Calculated properties

formula	space group	theory	atomic volume [Å^3/atom]
C2ON2	Cmc21	r2SCAN+rVV10	11.1